Simulation summary

Calculations on CuCo<sub>2</sub> (I4/mcm, #140) with GGA-PBEsol yield a magnetic moment of 1.12 μB per atom. With r2SCAN+rVV10, we obtain for Pt<sub>2</sub>Ni<sub>3</sub>Co<sub>5</sub> (Amm2, #38) a magnetic moment of 1.27 μB per atom. Calculations on FeY<sub>2</sub>C (Immm, #71) (spins ferromagnetic) with GGA-PBEsol yield a magnetic moment of 0.20 μB per atom. Calculations on RhRbCs<sub>3</sub>O<sub>4</sub> (Cm, #8) (+3.6% shear strain between [010] and [100]) with LDA yield a magnetic moment of 0.33 μB per atom.